MnFe2 (Fmmm, no. 69) | MEAM (force field) (remark: without LO-TO splitting) | highest-frequency Γ mode without LO–TO splitting 247 cm⁻¹
LaScGeN2O2 (P3m1, no. 156) | MACE-MPA-0 (machine-learned potential) (remark: doubtful: the cell is unstable against strain in DFT) | bulk elastic modulus 120 GPa
Mg3Zn2S2Te3 (Imm2, no. 44) | DFT (r2SCAN) | bulk elastic modulus 50 GPa
Al3SbO7 (R3m), on the lattice of Al3PO7 | DFT (r2SCAN) | mean NN distance 1.779 Å | average of the 4 shortest interatomic distances from the Sb site 1.832 Å
Co2PdSiO4 (Fmm2, no. 42) | r2SCAN+rVV10 | largest local magnetic moment (spin contribution) 2.540 μB
LiTiIrSi (F-43m, no. 216) | TPSS | formation enthalpy -0.81 eV/atom
Sc3O (P6322), +1.5% biaxial strain in the (0001) plane | hybrid DFT (HSE06) | average DOS within approximately ±0.2 eV of the Fermi level 0.603 states/eV per atom
NbMo7 (P4/mmm, no. 123), at 5 GPa | WC | average DOS within approximately ±0.2 eV of the Fermi level 0.545 states/eV per atom
Au2CuGa (P4/mmm) | PET-OMat-S (machine-learned potential) | min. optical phonon freq. at Γ (imag. as negative) 19.77 cm⁻¹
La2OSeF2 (R-3m, no. 166) | DFT-PBEsol | formation enthalpy -3.48 eV/atom
UCu2Si2 (I4/mmm, no. 139) | PET-OMat-S (machine-learned potential) | elastic modulus C44 80.76 GPa | ν (Hill average) 0.262 | isotropic aggregate VP 4.859 km s⁻¹ | aggregate shear-wave velocity VS 2.760 km s⁻¹ | Debye temperature (elastic) 365.5 K
In5Ga3As8 (C2/m) | hybrid DFT (HSE06) | V/N 21.4 A^3/atom
Li2CsICl2 (I-42m, no. 121) | AM05 (remark: doubtful: it includes the strain energy of another functional's geometry) | formation enthalpy -1.64 eV/atom
Sr12Ag2MgIn (Cmmm, no. 65) | hybrid DFT (HSE06) | average DOS within approximately ±0.4 eV of the Fermi level 0.764 states/eV per atom
Hf2Pt3Si4 (P-3m1, no. 164) | N12 | computed energy band gap 0.00 eV
V6Cr2Mo3In (Immm), at 9 GPa | DFT (r2SCAN) | computed energy band gap 0.00 eV
Sc3CuSiS7 (P63) | DFT (r2SCAN) | a-axis lattice constant 9.366 Å | length of lattice vector c 5.791 Å | theoretical density 3.404 g/cm3 | mean NN distance 2.249 Å | minimum first-shell coordination distance d_min of Cu 2.176 Å | d_max from Cu to its first coordination shell 2.176 Å
NiAs-type IrSn | RPA@r2SCAN | formation enthalpy -0.29 eV/atom
BaFeSbO6 (P312, no. 149), spins ferromagnetic | DFT (LDA) | net magnetization 0.33 μB/atom
silicon ditelluride (SiTe2) (I4/mcm, no. 140) | DFT (LDA) | V/N 25.5 A^3/atom
Pt3S3TeSe2 (Cm, no. 8), -1.6% biaxial strain in the (001) plane | DFT (r2SCAN) | average DOS within approximately ±0.2 eV of the Fermi level 0.166 states/eV per atom
HfPt2S2Se4 (P-3m1, no. 164) | N12-SX | computed direct gap Eg,dir 1.316 eV
K3SbO4 (P-43n, no. 218), -1.5% biaxial strain in the (001) plane | BLYP+D3 | computed direct gap Eg,dir 2.901 eV
Cu2GaMnSe4 (Ama2, no. 40) | DFT-PBEsol (remark: not the ground state) | theoretical density 5.494 g/cm3 | mean NN distance 2.383 Å | a-axis lattice constant 7.824 Å | b lattice parameter 7.805 Å | length of lattice vector c 11.24 Å